Crystal & Space group & Case & Method & Near-Fermi-level density of states (DOS, window half-width ≈ 0.4 eV) [states/eV per atom] \\
\hline
hexagonal MgCo$_6$P$_4$ & P$\bar{6}$m2, #187 & Cl-for-P substitution (9-fold site), on 1 of 12 sublattice sites & BEEF-vdW & 0.699 \\
vanadium aluminum carbide MAX phase & - & neutral C-on-Al antisite, supercell of 32 atoms & DFT (PBEsol) & 0.589 \\